## methylated amorphous SiO$_{2}$ as a model for SiOCH, with 2.8 Si–CH$_{3}$ nm⁻² and 1.4 OH nm⁻², reaction O-H* + Ru(tmm)(CO)3 → O-Ru(CO)3(tmm·H)* (Ru(tmm)(CO)3 = tricarbonyl(trimethylenemethane)ruthenium) at a full inhibitor layer of methanesulfonic acid (bound by MeSO3H + OH* → CH3SO3* + H2O; 0.7 per nm²), 1.45 nm² surface unit cell
ωB97M-V//r2SCAN+rVV10 results
remark: not checked against measurements; one patch of a glass that a learned potential made; the slab may have a lower form
transition-state level, with the zero of energy at the separated reactants: 2.10 eV
activation barrier relative to the adsorbed state: 2.62 eV
ΔE‡ shift of the TS level by the inhibitor (inhibited − uninhibited, best site on each): 1.47 eV
ΔE, separated reactants → adsorbed products: 0.81 eV